DFT results

compound, symmetry, method, E_f [eV per atom]
InSnTi6, No. 200, r2SCAN, -0.26